| crystal | system | functional | average nearest-neighbor distance ⟨dNN⟩ [Å] | film thickness (nucleus to nucleus) [Å] | minimum distance between any two atoms [Å] |
|---|---|---|---|---|---|
| anticotunnite Mg2Si | (001) facet, 8.0-Å-thick slab | DFT (r2SCAN) | 2.664 | 6.136 | 2.634 |